{"compound": "Hg4CdTe5", "space_group": "P3m1", "system": "Cd and Hg on each other's sites, charge: 0", "method": "r²SCAN+rVV10", "formation energy of a close antisite pair [eV]": 0.00}
{"compound": "tetragonal Cu3BiS4", "space_group": "#121", "system": "interchange of one Bi atom and one Cu atom, charge: 0", "method": "r2SCAN meta-GGA", "formation energy of a close antisite pair [eV]": 0.76}
{"compound": "monoclinic In2ZnCu2S5", "space_group": "#8", "system": "interchange of one Cu atom and one Zn atom, charge: 0", "method": "r2SCAN meta-GGA", "formation energy of a close antisite pair [eV]": 0.02}
{"compound": "YAl2Ge2", "space_group": "P-3m1", "system": "Al and Ge on each other's sites, charge: 0", "method": "r2SCAN meta-GGA", "formation energy of a close antisite pair [eV]": 1.49}
{"compound": "Ca3Ti2O7", "space_group": "Cmc21", "system": "Ca and Ti on each other's sites, charge: 0", "method": "r2SCAN meta-GGA", "formation energy of a close antisite pair [eV]": 2.36}
{"compound": "trigonal Ti3O", "space_group": "#163", "system": "interchange of one O atom and one Ti atom, charge: 0", "method": "r2SCAN meta-GGA", "remark": "ends as another defect, in which an exchanged atom lies far from the site that it was given", "formation energy of a close antisite pair [eV]": 5.82}
{"compound": "hexagonal SnCuDy", "space_group": "#186", "system": "interchange of one Cu atom and one Sn atom, charge: 0", "method": "r2SCAN meta-GGA", "formation energy of a close antisite pair [eV]": 2.18}
{"compound": "tetragonal Rh2CuO4", "space_group": "#141", "system": "interchange of one Cu atom and one Rh atom, charge: 0", "method": "r2SCAN meta-GGA", "formation energy of a close antisite pair [eV]": 1.63}
{"compound": "SrIrIn4", "space_group": "Pmma", "system": "In and Ir on each other's sites, charge: 0", "method": "r2SCAN meta-GGA", "formation energy of a close antisite pair [eV]": 2.23}
{"compound": "ZrGe2", "space_group": "Cmcm", "system": "Ge and Zr on each other's sites, charge: 0", "method": "r2SCAN meta-GGA", "formation energy of a close antisite pair [eV]": 3.54}
{"compound": "monoclinic Ca2B2O5 (calcium pyroborate)", "space_group": "#14", "system": "interchange of one B atom and one Ca atom, charge: 0", "method": "r2SCAN meta-GGA", "remark": "ends as another defect, in which an exchanged atom lies far from the site that it was given", "formation energy of a close antisite pair [eV]": 4.31}
{"compound": "weberite-type NbGd3O7", "space_group": "#20", "system": "interchange of one Gd atom and one Nb atom, charge: 0", "method": "r2SCAN meta-GGA", "formation energy of a close antisite pair [eV]": 1.50}
{"compound": "GaAl3N4", "space_group": "Pmn21", "system": "Al and Ga on each other's sites, charge: 0", "method": "r2SCAN meta-GGA", "formation energy of a close antisite pair [eV]": 0.02}
{"compound": "NdPO4", "space_group": "P21/c", "system": "O and P on each other's sites, charge: 0", "method": "r2SCAN meta-GGA", "formation energy of a close antisite pair [eV]": 17.03}
{"compound": "tetragonal Co3Fe", "space_group": "#123", "system": "interchange of one Co atom and one Fe atom, charge: 0", "method": "r2SCAN meta-GGA", "formation energy of a close antisite pair [eV]": 0.08}
{"compound": "orthorhombic RhBiO3", "space_group": "#62", "system": "interchange of one Bi atom and one Rh atom, charge: 0", "method": "r2SCAN meta-GGA", "formation energy of a close antisite pair [eV]": 2.49}